Calculated properties

Within HSE06-D3(BJ)//r²SCAN+rVV10, the ligand transfer F* + SiBr4 → Br* + SiFBr3, which hands Br to a top Hf atom (originally bonded to 6 F) on HfF4 (100) (surface unit cell of 1.52 nm²) (remark: not checked against measurements) is found to have an energy of the most strongly bound state found relative to the separated reactants of -0.86 eV.